First-principles data

With rev-vdW-DF2 on r²SCAN+rVV10 geometries, we obtain for one W atom on free-standing monolayer 1T-TiS2 with one S vacancy in the upper face (remark: the same calculation in r2SCAN+rVV10 missed its lab check; a lower path may be missing) a saddle-point energy for permeation through the sheet, relative to an adatom on the pristine sheet of 1.32 eV.
With r2SCAN, we obtain for an O atom (bonded to 2 In and 1 Zn; to 3 In and 1 Zn without the defect; 1.90 Å from the defect) at an O vacancy holding one H (charge +1; as H on metal; the missing O was bonded to 3 In and 1 Zn; nearest metals In at 2.3 Å, In at 2.4 Å, In at 2.4 Å, Zn at 2.7 Å and In at 2.9 Å) in a-InZnO (In:Zn = 2:1) (remark: such values missed their lab check; a learned potential made the glass; the structure isn't a minimum in HSE06; includes a lasting rearrangement of the glass) an electric quadrupole coupling constant C_Q of the O-17 nucleus of 5.38 MHz and an EFG asymmetry parameter η of 0.83.